Au4 Ca1 Ga2 Zn1 (R-3m, no. 166) was studied in r²SCAN, where its magnitude of the Zn quadrupole coupling constant equals 7.39 MHz, its frequency of the uppermost Zn NQR line equals 2.22 MHz, its zz component of the Ga electric-field-gradient tensor in its principal axis system equals 7.88 ×10²¹ V/m², its electric field gradient asymmetry η at the gallium nucleus equals 0.00, its magnitude of the Ga quadrupole coupling constant equals 32.6 MHz and its frequency of the uppermost Ga NQR line equals 16.3 MHz. Ag2 Cl8 Cr1 Cs1 (P-1, no. 2) was studied in HSE06, where its computed minimum direct band gap equals 1.45 eV. Ce1 Cs1 F6 (P4_2/m, no. 84) was studied in r²SCAN, where its convex hull distance ΔE_hull equals 101 meV/atom, its cohesion energy equals 4.47 eV atom⁻¹ and its crystal density equals 3.83 g/cm³. Pd1 Rh2 Y4 (I-42d, no. 122) was studied in r²SCAN, where its small-sphere absorption in water over the 400–700 nm range equals 15 μm²/μm³ and its small-sphere absorption in water over the 700–1350 nm range equals 5.0 μm²/μm³. As1 Ca2 Ga3 Pt4 (P-4m2, no. 115) was studied in r²SCAN, where its DOS at the Fermi level (SOC included) equals 0.30 per eV per atom. Within r²SCAN, Au2 In5 Y4 (P2/m, no. 10) is found to have a small-sphere absorption in water over the 400–700 nm range of 18 μm²/μm³ and a small-sphere absorption in water over the 700–1350 nm range of 5.9 μm²/μm³. Within r²SCAN, stannite-type Cu2FeSnSe4 is found to have a bandgap pressure coefficient αP of 9.3 meV/GPa, a computed volumetric deformation potential of the energy gap of -0.59 eV, a computed change in the smallest direct energy gap per unit volumetric strain of -1.36 eV, a slope of ln(magnetic moment) vs. ln(volume) of 0.19 and a bulk modulus of 64.1 GPa. Eu1 Ga2 S2 Se2 (Cccm, no. 66) was studied in r2SCAN+rVV10, where its zz component of the Eu electric-field-gradient tensor in its principal axis system equals 5.90 ×10²¹ V/m², its electric field gradient asymmetry η at the europium nucleus equals 0.10, its magnitude of the Eu quadrupole coupling constant equals 129 MHz, its frequency of the uppermost Eu NQR line equals 38.6 MHz, its zz component of the Ga electric-field-gradient tensor in its principal axis system equals -3.13 ×10²¹ V/m² and its electric field gradient asymmetry η at the gallium nucleus equals 0.00.